1. In₂Ga₄Al₆As₃P₉ [P1, triclinic]: GGA-PBEsol effective mass of electrons 0.33 m_0
2. Mg₂CdZnO₄ [P3m1, trigonal], (11-20)-oriented surface, 8.3 Å thin film: r²SCAN electron affinity (EA) 3.71 eV
3. Sn3SeTe2 [P-3m1], (10-10) surface, 15.1 Å film: SevenNet-0 (machine-learned potential) surface energy per unit area 0.19 J/m^2
4. Li3La3Si4 [Amm2]: GGA-PBEsol density ρ 4.135 g/cc, mean distance to the closest neighbouring atom 2.697 Å, unit cell dimension a 4.293 Å, b lattice parameter 8.664 Å, length of lattice vector c 11.87 Å, mean La–neighbor distance (4 nearest neighbors) 3.043 Å
5. ZrGeSi₄N₈ [Pm, monoclinic]: PET-MAD-S 1.6+D3(BJ) (machine-learned potential) volume 11.7 Å^3/atom
6. ordered Sb₂S₀.₅Te₂.₅ [P1, triclinic], neutral antimony vacancy (site 1 of 4), 30 atoms per supercell, pure elements as reference: PET-MAD-S 1.6+D3(BJ) (machine-learned potential) ΔEf 1.30 eV
7. α-PbF2 [Pnma], (001) surface, 11.7 Å film: RPBE (remark: doubtful: it includes the strain energy of another functional's geometry) surface energy per unit area 0.07 J/m^2
8. BiSbSeS₂, atomically thin sheet: r²SCAN (remark: doubtful) electron affinity (EA) 5.04 eV
9. Na₄MnFeCl₈ [P2/m, monoclinic]: GGA-PBEsol unit cell dimension a 6.840 Å, b lattice parameter 3.797 Å, length of lattice vector c 11.66 Å, β angle of the conventional unit cell 90.46 deg
10. CoPtNi [P2/m, monoclinic]: PET-OMat-S (machine-learned potential) volume 12.6 Å^3/atom
11. tin monosulfide [Pnma, orthorhombic], (0 1 0)-oriented surface, 4.0 Å thin film: GGA-PBEsol ionization energy 5.17 eV; vs measured: SnS (Pnma): ionisation energy = 4.71 eV (single crystal, 300 K, XPS)
12. manganese telluride [P6₃/mmc, hexagonal], (11-20)-oriented surface, 6.3 Å thin film: GGA-PBE (remark: not the ground state) magnetic moment 2.05 μ_B/atom
13. Ta₂VC₃ [Immm, orthorhombic], (0 0 1)-oriented surface, 18.5 Å thin film: GGA-PBEsol mean distance to the closest neighbouring atom 2.134 Å, z_max − z_min of the slab's atomic positions 16.86 Å, smallest interatomic separation 2.058 Å
14. Nb₄C₃ [R3m, rhombohedral], (11-20)-oriented surface, 7.8 Å thin film: GGA-PBEsol mean distance to the closest neighbouring atom 2.096 Å, z_max − z_min of the slab's atomic positions 6.201 Å, smallest interatomic separation 2.010 Å
15. bcc indium, (1 1 0)-oriented surface, 8.1 Å thin film: GGA-PBE mean distance to the closest neighbouring atom 3.254 Å, z_max − z_min of the slab's atomic positions 5.288 Å, smallest interatomic separation 3.254 Å
16. ordered SnS₁.₂₅Se₀.₇₅ [P3m1, trigonal], atomically thin sheet, 2-layer: PBE+D3(BJ) (remark: doubtful) ionization energy 6.01 eV